monoclinic MnAlSi (space group C2/c) by r2SCAN+rVV10 -> atomic volume 12 A^3/atom
hexagonal ZnNi4O8 (space group P6_3mc) by r2SCAN+U -> atomic volume 10 A^3/atom